Within transition-state theory on optB88-vdW//r²SCAN+rVV10, the reaction [C2H3O2]* + MoF6 → F* + [C2H3O2]MoF5 at a full inhibitor layer of acetic acid (bound by AcOH + NH2* → C2H3O2* + NH3; 4.3 per nm²), less one molecule per cell, on non-crystalline Si3N4 with 4.3 surface NH2 and 4.3 surface NH per square nanometer (surface cell area 1.16 nm², p = 10 Pa) (remark: not checked against measurements; a higher saddle may lie on the way; an unconfirmed saddle; its edge-sharing tetrahedra may be unusually reactive; one patch of a glass that a learned potential made; the by-product is still bonded; the slab has a lower form; with estimated vibrations) is found to have a log10 of the net rate per site in s⁻¹, ignoring competing reactions (250 °C) of -5.7, a log10 of the net rate per site in s⁻¹, ignoring competing reactions (400 °C) of -4.4 and a log10 of the net rate per site in s⁻¹, ignoring competing reactions (550 °C) of -3.6.

The reaction [C4H7O2]* + MoO2Cl2 → Cl* + [C4H7O2]MoO2Cl at a full inhibitor layer of butanoic acid (bound by nPrCOOH + OH* → C4H7O2* + H2O; 3.4 per nm²) on a-SiO2 slab with 4.1 surface OH per nm² (surface cell area 1.45 nm², p = 10 Pa) was studied in transition-state theory on rev-vdW-DF2//r²SCAN+rVV10 (remark: not checked against measurements; one patch of a glass that a learned potential made; the slab has a lower form; with estimated vibrations), where its log10 of the net rate per site in s⁻¹, ignoring competing reactions (250 °C) equals -12.7, its log10 of the net rate per site in s⁻¹, ignoring competing reactions (400 °C) equals -10.1 and its log10 of the net rate per site in s⁻¹, ignoring competing reactions (550 °C) equals -8.4.

Within transition-state theory on r²SCAN+rVV10, the reaction Hf(OtBu)4 → Hf(OtBu)3* + OtBu* (Hf(OtBu)4 = tetrakis(tert-butoxo)hafnium) at a full inhibitor layer of 3-hexyne (bound by hexyne → C6H9* + ½ H2; 3.4 per nm²) on clean (110) surface of tungsten (surface cell area 1.48 nm², p = 10 Pa) (remark: not checked against measurements; a surface atom is drawn up, over an unknown barrier; from a constrained structure, not a true saddle; the final products' energy is unknown; with estimated vibrations) is found to have a log10 of the net rate per site in s⁻¹, ignoring competing reactions (150 °C) of -63.1, a log10 of the net rate per site in s⁻¹, ignoring competing reactions (250 °C) of -52.4 and a log10 of the net rate per site in s⁻¹, ignoring competing reactions (350 °C) of -45.2.

Within transition-state theory on rev-vdW-DF2//r²SCAN+rVV10, the reaction Hf(NMe2)4 → Hf(NMe2)3* + NMe2* (Hf(NMe2)4 = tetrakis(dimethylamido)hafnium) at a full inhibitor layer of trimethoxy(propyl)silane (bound by Si(nPr)(OMe)3 → SiC6H15O3* + ½ H2; 1.9 per nm²) on clean (0001) surface of ruthenium (surface cell area 1.57 nm², p = 10 Pa) (remark: not checked against measurements; from a constrained structure, not a true saddle; the final products' energy is unknown; with estimated vibrations) is found to have a log10 of the net rate per site in s⁻¹, ignoring competing reactions (150 °C) of -32.2, a log10 of the net rate per site in s⁻¹, ignoring competing reactions (250 °C) of -27.4 and a log10 of the net rate per site in s⁻¹, ignoring competing reactions (350 °C) of -24.0.

Within transition-state theory on HSE06-D3(BJ)//r²SCAN+rVV10, the reaction Mo(CO)6 → Mo(CO)5* + CO at a full inhibitor layer of butylphosphonic acid (bound by BuPO3H2 + OH* → PC4H10O3* + H2O; 5.4 per nm²) on a-Al2O3 slab with 7.2 surface OH per nm² (surface cell area 1.11 nm², p = 10 Pa) (remark: not checked against measurements; a structure isn't fully relaxed; from a constrained structure, not a true saddle; one patch of a glass that a learned potential made; the final products' energy is unknown; the reference layer relaxed to a lower form; the slab has a lower form; with estimated vibrations) is found to have a log10 of the net rate per site in s⁻¹, ignoring competing reactions (150 °C) of -147.7, a log10 of the net rate per site in s⁻¹, ignoring competing reactions (250 °C) of -119.6 and a log10 of the net rate per site in s⁻¹, ignoring competing reactions (350 °C) of -100.4.